{"formula": "PtCuAl2", "sg": "P-6m2, no. 187", "xc": "r2SCAN+rVV10", "remark": "doubtful", "mean Fermi velocity [10⁵ m/s]": 7.066}
{"formula": "Gd2O3", "sg": "C2/m", "case": "on the lattice of In2O3", "xc": "PBEsol", "largest spin moment on one atom [μB]": 6.803}
{"formula": "Ba2AuP", "sg": "Fm-3m, no. 225", "xc": "PBEsol", "elastic constant C44 [GPa]": 22.08, "Poisson's ratio (Hill average)": 0.260, "longitudinal speed of sound in a polycrystal [km/s]": 3.268, "transverse speed of sound in a polycrystal [km/s]": 1.861, "elastic Debye temperature [K]": 200.6}
{"formula": "Pb2SnS3", "sg": "Immm, no. 71", "xc": "r2SCAN", "volume [Å³/atom]": 26.0}
{"formula": "ordered GeZr0.5Ti0.5O4", "sg": "Cmm2, no. 35", "xc": "HSE06", "density [g/cm³]": 5.487, "mean distance to the nearest neighbour [Å]": 1.911, "lattice constant a [Å]": 6.382, "lattice constant b [Å]": 6.494, "lattice constant c [Å]": 6.023, "mean distance from the Ge site to its 6 nearest neighbours [Å]": 1.907}
{"formula": "RhSi2", "sg": "Fm-3m, no. 225", "xc": "PET-OMat-S (machine-learned potential)", "longitudinal speed of sound in a polycrystal [km/s]": 5.539, "transverse speed of sound in a polycrystal [km/s]": 1.565, "elastic Debye temperature [K]": 214.1}
{"formula": "Zr2Sn", "sg": "I4/mcm, no. 140", "xc": "r2SCAN", "resistivity times mean free path, ρλ (along c) [10⁻¹⁶ Ω m²]": 14.66}
{"formula": "HfTi2S6", "sg": "R-3, no. 148", "xc": "LDA", "remark": "doubtful: it includes the strain energy of another functional's geometry", "energy of formation [eV/atom]": -1.53}
{"formula": "Sr3SSe2", "sg": "P-3m1, no. 164", "case": "pressure: 1 GPa", "xc": "BEEF-vdW", "volume [Å³/atom]": 29.9}
{"formula": "AgScS2", "sg": "P-4m2, no. 115", "xc": "r2SCAN", "volume [Å³/atom]": 24.1}
{"formula": "Cu2CdSnSSe3", "sg": "Cm, no. 8", "xc": "PBEsol", "remark": "without LO-TO splitting", "top optical phonon [cm-1]": 305}
{"formula": "Be2Ge2PBi2As", "sg": "P1", "xc": "PBEsol", "highest zone-centre vibration of the computed cell [cm⁻¹]": 595.8, "energy of mixing from Be2Ge2PAs3 and Be2Ge2PBi3 in the C2 structure [meV/atom]": 8.105}
{"formula": "CuIn4", "sg": "Pm-3m, no. 221", "xc": "PBEsol", "volume [Å³/atom]": 25.4}
{"formula": "ZnInGaTe3S", "sg": "P1, no. 1", "xc": "r2SCAN", "energy of formation [eV/atom]": -0.55}
{"formula": "distrontium copper trioxide (Sr2CuO3)", "sg": "Immm, no. 71", "case": "uniaxial strain ∥ [001]: +2%", "xc": "HSE06", "lowest optical phonon at the zone centre (negative if imaginary) [cm⁻¹]": 113.3}
{"formula": "HfRhPtMg", "sg": "I-4m2", "xc": "r2SCAN", "phonon-limited resistivity at 300 K [μΩ cm]": 9.8}